the gas-phase dissociation HiPr-fmd → (CH3)2CHNCHNH + iPr, parent molecule: N,N'-diisopropylformamidine
functional: PBE0-D3(BJ)//ωB97X-D3(BJ)
remark: not checked against measurements
bond dissociation energy at 0 K: 3.29 eV

the gas-phase dissociation AlMe2(OPh) → AlMe2 + OPh
functional: PBE0-D3(BJ)//ωB97X-D3(BJ)
remark: not checked against measurements
bond dissociation energy at 0 K: 4.14 eV

gas-phase dissociation Mg(NH2)(OiPr) → Mg(OiPr) + NH2
functional: CCSD(T)//ωB97X-D3(BJ)
remark: not checked against measurements
bond dissociation energy at 0 K: 3.57 eV

gas-phase dissociation c-C4F8O → C4F7O (SMILES F[C]1OC(F)(F)C(F)(F)C1(F)F) + F, parent molecule: octafluorotetrahydrofuran
functional: ωB97M-V//ωB97X-D3(BJ)
remark: not checked against measurements
bond dissociation energy at 0 K: 5.22 eV

the gas-phase dissociation ZrI → Zr + I
functional: CCSD(T)//ωB97X-D3(BJ)
remark: not checked against measurements; includes a large, rough spin-orbit shift; a ground state's spin is unsure; an atom's spin-orbit lowering may be too small
bond dissociation energy at 0 K: 3.03 eV

gas-phase dissociation SnMe2Cl2 → SnMe2Cl + Cl
functional: ωB97M-V//ωB97X-D3(BJ)
remark: not checked against measurements
bond dissociation energy at 0 K: 4.06 eV

MoOFCl → MoOCl + F (gas phase)
functional: PBE0-D3(BJ)//ωB97X-D3(BJ)
remark: not checked against measurements
bond dissociation energy at 0 K: 5.51 eV

cleavage of the GeH(NH2)–NH2 bond in gas-phase GeH(NH2)2
functional: r²SCAN-D4//ωB97X-D3(BJ)
remark: not checked against measurements
bond dissociation energy at 0 K: 1.89 eV

gas-phase dissociation InMe2(NC4H8) → InMe(NC4H8) + CH3, ligand: pyrrolidino
functional: PBE0-D3(BJ)//ωB97X-D3(BJ)
remark: not checked against measurements
bond dissociation energy at 0 K: 2.64 eV

gas-phase dissociation iPrOH → iPr + OH, parent molecule: isopropanol
functional: ωB97M-V//ωB97X-D3(BJ)
remark: not checked against measurements
bond dissociation energy at 0 K: 4.00 eV

gas-phase dissociation ZnH(tBu) → ZnH + tBu
functional: r²SCAN-D4//ωB97X-D3(BJ)
remark: not checked against measurements
bond dissociation energy at 0 K: 2.25 eV

gas-phase dissociation Sn(dmamp) → Sn + dmamp, dmamp: 1-dimethylamino-2-methyl-2-propoxo
functional: r²SCAN-D4//ωB97X-D3(BJ)
remark: not checked against measurements; an atom's spin-orbit lowering may be too small
bond dissociation energy at 0 K: 3.51 eV

MoO2(OH)2 → MoO(OH)2 + O (gas phase)
functional: B2GP-PLYP-D3(BJ)//ωB97X-D3(BJ)
remark: not checked against measurements; a ground state's spin is unsure
bond dissociation energy at 0 K: 6.82 eV

cleavage of the TiCl3–NH3 bond in gas-phase TiCl3(NH3)
functional: PBE0-D3(BJ)//ωB97X-D3(BJ)
remark: not checked against measurements
bond dissociation energy at 0 K: 1.27 eV

TiF2(NH2) → TiF(NH2) + F (gas phase)
functional: CCSD(T)//ωB97X-D3(BJ)
remark: not checked against measurements
bond dissociation energy at 0 K: 6.64 eV

the gas-phase dissociation SbO2F → SbOF + O
functional: ωB97M-V//ωB97X-D3(BJ)
remark: not checked against measurements
bond dissociation energy at 0 K: 1.92 eV

gas-phase dissociation Si(OEt) → Si + OEt
functional: ωB97M-V//ωB97X-D3(BJ)
remark: not checked against measurements; a structure keeps a stray imaginary mode
bond dissociation energy at 0 K: 4.53 eV

the gas-phase dissociation Zn(OtBu) → Zn + OtBu
functional: PBE0-D3(BJ)//ωB97X-D3(BJ)
remark: not checked against measurements
bond dissociation energy at 0 K: 1.22 eV

SiClI3 → SiI3 + Cl (gas phase)
functional: B2GP-PLYP-D3(BJ)//ωB97X-D3(BJ)
remark: not checked against measurements
bond dissociation energy at 0 K: 4.20 eV

gas-phase dissociation c-C5F8 → C5F7 (SMILES F[C]1C(F)=C(F)C(F)(F)C1(F)F) + F, parent molecule: octafluorocyclopentene
functional: ωB97M-V//ωB97X-D3(BJ)
remark: not checked against measurements
bond dissociation energy at 0 K: 4.55 eV

gas-phase dissociation MoO2Cl(NMe2) → MoO2(NMe2) + Cl
functional: ωB97M-V//ωB97X-D3(BJ)
remark: not checked against measurements
bond dissociation energy at 0 K: 4.25 eV

gas-phase dissociation n-C4H10 → nPr + CH3, parent molecule: butane
functional: B2GP-PLYP-D3(BJ)//ωB97X-D3(BJ)
remark: not checked against measurements
bond dissociation energy at 0 K: 3.65 eV

gas-phase dissociation SiMe3(NCO) → SiMe2(NCO) + CH3
functional: r²SCAN-D4//ωB97X-D3(BJ)
remark: not checked against measurements
bond dissociation energy at 0 K: 3.65 eV

gas-phase dissociation SnH2(OMe) → SnH2 + OCH3
functional: ωB97M-V//ωB97X-D3(BJ)
remark: not checked against measurements
bond dissociation energy at 0 K: 2.12 eV